Calculated properties

* Ti2LaNaO6 (space group I-42m, no. 121), at 8 GPa: PBEsol lattice constant a 5.324 Å, lattice constant c 7.717 Å, density 5.370 g/cm³, mean distance to the nearest neighbour 2.027 Å, shortest distance from O to its first shell of neighbours 1.923 Å, longest distance from O to its first shell of neighbours 1.929 Å
* Sr2HfTiO6 (space group Amm2), +1.5% biaxial strain in the (001) plane: vdW-DF-cx (remark: doubtful) hole mass (harmonic mean over directions) 1.354 m_e
* BaLi2Se2 (space group I4/mmm): LDA elastic constant C13 26.78 GPa, elastic constant C33 75.28 GPa, elastic constant C44 25.07 GPa, Poisson's ratio (Hill average) 0.243, longitudinal speed of sound in a polycrystal 4.163 km/s, transverse speed of sound in a polycrystal 2.426 km/s
* BiAuSe2 (space group P3m1, no. 156): PET-OMAD-S (machine-learned potential) volume 29.7 Å³/atom